Computed values

gas-phase proton-transfer reaction ScCl3 + HI → ScCl2I + HCl by PBE0-D3(BJ)//ωB97X-D3(BJ) (remark: the same calculation in ωB97M-V missed its lab check on transition metals' reaction enthalpies) -> ΔHr(T = 298 K) 8.5 kJ/mol
substitutional F at a top-layer Si site of the Si-terminated CoSi2(111) surface by rev-vdW-DF2 -> height of F relative to the top atomic plane of the clean surface 0.30 angstrom, deviation of the fluorine atom from the regular lattice position 0.72 angstrom, shortest F–Co distance 2.10 angstrom, shortest F–Si distance 2.41 angstrom, net charge on fluorine (Bader partitioning) -0.70 e, largest host-lattice atomic displacement u_max 0.09 angstrom
metal-insulator-metal stack (amorphous Al2O3, TaN(001) electrodes, O excess of 4.8 atoms/nm²), O atom (bonded to 3 Al at 1.81 to 1.86 Å; 5.1 Å into the amorphous Al2O3 from the electrode's outer plane) in a stack by PBEsol ΔSCF on r2SCAN geometries (remark: atoms' shifts narrowly missed their lab check; one small model of the interface; the stack has a lower, rebuilt form; the oxide's binding energies are probably too high) -> O 1s core-level binding energy referenced to EF and calibrated against one experimental peak 532.23 eV
H-covered GaN(0001) surface, neutral Ge atom on Ga's site, fractional H surface coverage 0.75, slab supercell with 1.05 nm² surface area per side by RPBE//r2SCAN+rVV10 (remark: r2SCAN+rVV10 missed its lab check; the polar slab has an unscreened field; the reference has a trapped carrier, so it depends on that one's depth) -> segregation energy from the fifth atomic layer to the top atomic layer (a covered site) (negative if favourable) -0.75 eV, segregation energy from the fifth atomic layer to the top atomic layer (a threefold site) (negative if favourable) -0.88 eV, segregation energy E_seg in the third atomic layer relative to the fifth (negative if favourable) -0.35 eV
amorphous multicomponent oxide with In, Ga and Zn cations in a mole ratio of 2:1:2, O atom (neighbours Ga at 1.83 Å (which has 4 O), Ga at 1.95 Å (5 O), In at 2.21 Å (6 O); 3.92 Å from the defect) at an O vacancy (charge 0; the missing O was bonded to 2 In, 1 Ga and 1 Zn; nearest metals Zn at 1.5 Å, In at 1.9 Å, Ga at 2.5 Å, In at 2.6 Å and Zn at 3.1 Å) by r2SCAN (remark: not checked against measurements; a learned potential made the glass; with the core hole its sign may differ) -> O 1s binding energy shift in the initial-state approximation, relative to the O mean in the pristine film -0.26 eV, initial-state oxygen 1s core-electron binding energy minus that of the same atom without the defect -0.44 eV
amorphous Si2N2O substrate exposing 1.7 NH2, 3.4 OH and 3.4 NH sites per square nanometer, reaction O-H* + Ru(tmm)(CO)3 → O-Ru(CO)3(tmm·H)* (Ru(tmm)(CO)3 = tricarbonyl(trimethylenemethane)ruthenium) at a full inhibitor layer of (dimethylamino)trimethylsilane (bound by SiMe3(NMe2) + H* → SiC3H9* + C2H7N; 2.5 per nm²), less one molecule per cell,, surface cell area 1.18 nm² by r2SCAN+rVV10 (remark: one patch of a glass that a learned potential made; the slab has a lower form) -> Bader charge of the reacting O atom at the transition state -1.39 e, Bader charge of the reacting H atom at the transition state 0.32 e, Bader charge of the reacting Ru atom at the transition state 0.96 e, Bader charge of the reacting C atom at the transition state -0.23 e
OH-terminated amorphous SiO2 (4.1 OH nm⁻²), C atom (in a molecule with no bond to the surface; bonded to 2 C and S) of intact adsorbed PhSH, adsorbate coverage of 0.69 per nm² by HSE06 ΔSCF on r2SCAN+rVV10 geometries (remark: its lab check passed, but had no case like this; one small patch, and a learned potential made the glass; the surface is metastable, as it has a lower form) -> C 1s BE (vs. E_vac of the adsorbate-free surface, one-point calibration to experiment) 290.64 eV
HF adsorbed on Si-terminated tetragonal MoSi2(112) precovered with 14.5 F per nm², 1.24 nm² cell by optB88-vdW//rev-vdW-DF2 (remark: the same calculation in rev-vdW-DF2 missed its lab check on clean surfaces; the surface itself rearranges; an adsorbed state may be short-lived; the layer has a lower arrangement that the search missed; may include a further rebuilding of the surface) -> chemisorption or physisorption energy (negative if bound) -0.34 eV, E_ads − E_ads(clean surface), positive if weaker -0.05 eV
the gas-phase reaction SnMe3(OiPr) → SnMe2(OiPr) + Me by PBE0-D3(BJ) -> reactant Sn-C distance to the leaving group 2.143 angstrom, Σ(Wiberg-Mayer bond orders) to the leaving ligand 0.86, relaxed force constant (1/compliance constant) of the scissile bond 212 N/m, q_Bader(leaving ligand) in the reactant -0.38 e, vertical bond dissociation energy, electronic energy only 330 kJ/mol
amorphous organosilicate dielectric (SiCOH) averaging 0.67 methyl groups per silicon atom (simulated as Si27C18O45H54), reaction Si-CH3 + H2O → Si-OH + CH4 of one molecule with one Si-CH3 bond, attack at the Si of one SiO3C1 unit, 1.83 Å bond picked for low saddle-point energy, leaving C attached to 3 H and 1 Si at 110°, 111° and 113° to this bond by rev-vdW-DF2 on r2SCAN+rVV10 geometries (remark: barely checked against measurements; the glass is a bond-switching model; probably about 0.2 eV too low, to judge by coupled cluster on molecules) -> transition state energy ETS (referenced to the free gas and pristine glass) 1.59 eV, activation barrier ΔE‡ referenced to the molecule's most stable precursor state at the bond 1.93 eV
amorphous indium-antimony oxide with a cation ratio of In:Sb = 5:1 by DD-PBE0 (remark: a learned potential made the glass; not checked against measurements) -> high-frequency dielectric constant 4.00
amorphous HfO2 surface with an OH density of 6.7 nm⁻², reaction MoO2Cl2 → MoO2Cl* + Cl* at a full inhibitor layer of butylphosphonic acid (bound by BuPO3H2 + OH* → PC4H10O3* + H2O; 3.3 per nm²), surface cell area 1.19 nm² by r2SCAN+rVV10 (remark: an unconfirmed saddle; one patch of a glass that a learned potential made) -> reacting Mo···O separation at the transition state 2.34 angstrom, reacting Cl···Hf separation at the transition state 3.25 angstrom, reacting Mo···Cl separation at the transition state 2.60 angstrom
5-atom Pt nucleus on a Cu(111) substrate, lowest total energy among the structures sampled, no cluster-surface reaction by r2SCAN+rVV10 (remark: this method missed its lab check; a larger cell may hold a lower, longer shape) -> average adatom–adatom binding energy per atom of the cluster, isolated-adatom reference (positive = attractive) 0.62 eV, detachment energy of one atom to an isolated adatom 1.09 eV, E_f/atom, referenced to the bulk metal 0.76 eV, cohesive energy per atom of the adsorbed cluster, including its bonding to the surface, vs. free atoms (positive = bound) 5.35 eV, energy to split into supported clusters of 3 and 2 atoms 1.17 eV
pair of neutral Zr and Xe atoms in vacuum, lowest state identified, spin-unrestricted SCF by scalar-relativistic MP2 (remark: unlike r2SCAN's) -> N↑ − N↓ at 0.6 Å separation 2, N↑ − N↓ at 1 Å separation 0.00, N↑ − N↓ at 1.1 Å separation 0.00, N↑ − N↓ at 1.3 Å separation 0.00, N↑ − N↓ at 1.4 Å separation 2, N↑ − N↓ at 1.5 Å separation 2
gas-phase dissociation ScCl2(SMe)⁺ → ScCl(SMe)⁺ + Cl by ωB97M-V//ωB97X-D3(BJ) (remark: not checked against measurements) -> D(0 K) 2.83 eV
MoCp(CO)(NO) adsorbed on Mo(110) precovered with 11.4 O per nm², supercell area of 1.75 nm² by RPBE//rev-vdW-DF2 (remark: the same calculation in rev-vdW-DF2 missed its lab check on clean surfaces; the layer rearranges into a higher form than its reference, and a lower one may exist; the layer has a lower arrangement that the search missed) -> E_form (ref. Mo(s), CH4(g), H2O(g), NH3(g), H2(g)) 9.37 eV, E_ads − E_ads(clean surface), positive if weaker 1.83 eV